First-principles data

compound & symmetry & system & method & remark & surface energy per unit area [J/m2] \\
\hline
YIr3 & C2/m & (100) surface, 4.3 Å film & HSE & doubtful: it includes the strain energy of another functional's geometry & 2.16 \\
HfTa$_5$Mo$_6$(001) surface & Immm, #71 & film thickness 6.8 Å & PET-MAD-S 1.6 (machine-learned potential) & - & 2.96 \\
Sc$_2$NiIn$_2$Sn$_4$(100) surface & Cmmm, #65 & film thickness 8.5 Å & r²SCAN & - & 0.94 \\
Rh3Pt & I4/mmm & (100) surface, 9.5 Å film & DFT-LDA & doubtful: it includes the strain energy of another functional's geometry & 2.88 \\
BSi2As & I-42d & (110) surface, 3.6 Å film & LAK & doubtful: it includes the strain energy of another functional's geometry & 1.24 \\
PdNi$_2$Au$_3$Sn$_6$(10$\bar{1}$0) surface & P$\bar{3}$m1, #164 & film thickness 3.6 Å & PET-OMat-S (machine-learned potential) & - & 0.69 \\
Sc5Ru4Au & P4/mmm & (110) surface, 9.1 Å film & DFT-LDA & doubtful: it includes the strain energy of another functional's geometry & 2.23 \\
CoCuAl$_3$(11$\bar{2}$0) surface & R3m, #160 & film thickness 6.8 Å & EAM (force field) & - & 1.31 \\
RbKCaH$_4$(100) surface & I4mm, #107 & film thickness 6.6 Å & GGA-PBEsol & - & 0.30 \\
YLuO$_3$(11$\bar{2}$0) surface & R3c, #161 & film thickness 11.4 Å & HSE & - & 1.39 \\
MoRu$_3$Al$_2$(110) surface & P4/mmm, #123 & film thickness 8.4 Å & vdW-DF3-opt2 & doubtful: it includes the strain energy of another functional's geometry & 2.67 \\
Fe$_4$Co$_3$Pd(110) surface & I4$_1$/amd, #141 & film thickness 4.1 Å & PET-OMat-S (machine-learned potential) & - & 1.93 \\
Nb7Ru & I4/mmm & (100) surface, 4.6 Å film & GGA-PBEsol & - & 2.50 \\
TiSiSb(100) surface & P4/nmm, #129 & film thickness 7.2 Å & r2SCAN+D3(BJ)-ATM & - & 1.66 \\
Ba2SrIn2As4 & C2/m & (010) surface, 8.7 Å film & BEEF-vdW & doubtful: it includes the strain energy of another functional's geometry & 0.63 \\
Mg2Cd3Se2Te3 & I-4m2 & (100) surface, 8.9 Å film & r²SCAN & - & 0.34 \\
ScRuNiZn & F-43m & (110) surface, 8.6 Å film & HISS & doubtful: it includes the strain energy of another functional's geometry & 1.83 \\
CaCu2GeS4 & I-42m & (100) surface, 14.5 Å film & HSE & - & 0.66 \\
ordered Cd$_{0.25}$Hg$_{0.75}$S$_{0.5}$Te$_{0.5}$(11$\bar{2}$0) surface & R3m, #160 & film thickness 10.9 Å & r2SCAN+SOC & doubtful: it includes the strain energy of another functional's geometry & 0.14 \\
BaIn$_4$Sb$_2$(010) surface & C2/m, #12 & film thickness 12.7 Å & HSE & doubtful: it includes the strain energy of another functional's geometry & 0.36 \\
NiWO4 & P2/c & (110) surface, 7.1 Å film & HSE & not the ground state; doubtful: it includes the strain energy of another functional's geometry & 0.74 \\
Ir2ZnAl & Fm-3m & (110) surface, 8.5 Å film & DFT-LDA & doubtful: it includes the strain energy of another functional's geometry & 2.50 \\
CaRhSn$_2$(001) surface & Cmcm, #63 & film thickness 7.5 Å & r2SCAN+SOC & - & 0.94 \\
BaSr$_2$O$_3$(100) surface & Immm, #71 & film thickness 9.2 Å & r2SCAN+D4 & - & 1.24 \\